First-principles data

1. am-Ga$_{2}$O$_{3}$, H atom (of a hydroxyl; nearest O at 0.988 and 1.63 Å; its O has Ga at 1.96 Å (which has 5 O), Ga at 1.99 Å (5 O)) at interstitial H (charge -1; as a hydroxyl; nearest metals Ga at 2.4 Å, Ga at 2.6 Å, Ga at 2.6 Å, Ga at 2.7 Å and Ga at 2.8 Å): HSE06 on r2SCAN geometries (remark: such values missed their lab check, which had only other elements; a learned potential made the glass; metals trap two of the electrons; includes a lasting rearrangement of the glass) quadrupolar coupling C_Q(²H) 0.218 MHz, quadrupolar asymmetry 0.04
2. amorphous InZnO_x (In/Zn = 1/2), H atom (neighbours Zn at 1.60 Å (which has 3 O), Zn at 1.69 Å (4 O); nearest O at 2.73 and 2.84 Å) at interstitial H (charge -1; as H on metal; nearest metals Zn at 1.6 Å, Zn at 1.7 Å, Zn at 3.2 Å, Zn at 3.2 Å and Zn at 3.2 Å): HSE06 on r2SCAN geometries (remark: such values missed their lab check, which had only other elements; a learned potential made the glass; usually not the lowest form at this charge; the sign means little, as η is near 1) quadrupolar coupling C_Q(²H) 0.052 MHz, quadrupolar asymmetry 0.93
3. amorphous In2O3, H atom (of a hydroxyl; nearest O at 0.981 and 1.74 Å; its O has In at 2.10 Å (which has 5 O), In at 2.27 Å (6 O)) at interstitial H (charge +1; as a hydroxyl; nearest metals In at 2.6 Å, In at 2.6 Å, In at 2.6 Å, In at 2.7 Å and In at 2.8 Å): r2SCAN meta-GGA (remark: such values missed their lab check, which had only other elements; a learned potential made the glass) quadrupolar coupling C_Q(²H) 0.236 MHz, quadrupolar asymmetry 0.05
4. amorphous In-Ga-Zn-O (In:Ga:Zn = 3:1:1), H atom (neighbours In at 1.82 Å (which has 4 O), In at 1.93 Å (5 O); nearest O at 2.64 and 2.68 Å) at an O vacancy with one H 3.9 Å away (charge +1; as H on metal; the missing O was bonded to 1 In and 3 Zn; the metals nearest to the vacant site are Zn at 2.0 Å, Zn at 2.1 Å, Zn at 2.4 Å, In at 2.5 Å and In at 3.0 Å): r2SCAN meta-GGA (remark: such values missed their lab check, which had only other elements; a learned potential made the glass) quadrupolar coupling C_Q(²H) 0.062 MHz, quadrupolar asymmetry 0.25
5. amorphous InGaO_x (In/Ga = 3/1), H atom (of a hydroxyl; nearest O at 1.002 and 1.71 Å; its O has Ga at 2.04 Å (which has 5 O), In at 2.17 Å (5 O), In at 2.49 Å (5 O)) at an O vacancy holding two H (charge +2; as one H on metal and a hydroxyl; the missing O was bonded to 3 In and 1 Ga; nearest metals Ga at 2.0 Å, In at 2.1 Å, In at 2.2 Å, In at 2.4 Å and In at 3.6 Å): LAK on r2SCAN geometries (remark: such values missed their lab check, which had only other elements; a learned potential made the glass) quadrupolar coupling C_Q(²H) 0.189 MHz, quadrupolar asymmetry 0.05
6. amorphous In-Ga-Zn-O (In:Ga:Zn = 1:3:2), H atom (neighbours In at 1.84 Å (which has 4 O), In at 2.29 Å (5 O); nearest O at 2.47 and 2.47 Å) at interstitial H (charge -1; as H on metal; nearest metals In at 1.8 Å, In at 2.3 Å, Ga at 2.4 Å, Ga at 2.7 Å and Ga at 3.1 Å): HSE06 on r2SCAN geometries (remark: such values missed their lab check, which had only other elements; a learned potential made the glass; usually not the lowest form at this charge; includes a lasting rearrangement of the glass) quadrupolar coupling C_Q(²H) 0.049 MHz, quadrupolar asymmetry 0.20
7. amorphous In-Ga-Zn-O (In:Ga:Zn = 4:2:3), H atom (neighbours In at 1.76 Å (which has 4 O); nearest O at 2.73 and 2.87 Å) at an O vacancy holding one H (charge -1; as H on metal; the missing O was bonded to 1 In, 1 Ga and 2 Zn; nearest metals Ga at 1.7 Å, Zn at 1.9 Å, Zn at 1.9 Å, In at 2.6 Å and Ga at 3.2 Å): r2SCAN meta-GGA (remark: such values missed their lab check, which had only other elements; a learned potential made the glass; metals trap two of the electrons, and in HSE06 such forms are almost never as stable as charge +1) quadrupolar coupling C_Q(²H) 0.058 MHz, quadrupolar asymmetry 0.12
8. amorphous In-Ga-Zn-O (In:Ga:Zn = 1:3:6), H atom (of a hydroxyl; nearest O at 1.005 and 1.66 Å; its O has Zn at 2.05 Å (which has 4 O), Zn at 2.06 Å (4 O), Zn at 2.09 Å (4 O)) at interstitial H (charge +1; as a hydroxyl; nearest metals Zn at 2.3 Å, Zn at 2.4 Å, Zn at 2.8 Å, Zn at 2.9 Å and In at 2.9 Å): r2SCAN meta-GGA (remark: such values missed their lab check, which had only other elements; a learned potential made the glass) quadrupolar coupling C_Q(²H) 0.185 MHz, quadrupolar asymmetry 0.10